Formula & Case & Theory & Total spin population on the Mg atoms [electrons] & Total spin population on the Nb atoms [electrons] & Total spin population on the O atoms [electrons] & Total spin population on the Zr atoms [electrons] \\
\hline
monoclinic ZrO2 & Zr-site Mg neighboring Zr-site Nb, q = -2, S = 1/2, approximately C1 symmetry & HSE06 & 0.00 & 0.76 & 0.19 & 0.06 \\